Computed values

With PBE, we obtain for Ge4S2TeSe [Pm] (remark: doubtful: it includes the strain energy of another functional's geometry) a mixing enthalpy with respect to P21/m Ge2SSe and P21/m Ge2STe of 6.397 meV per atom.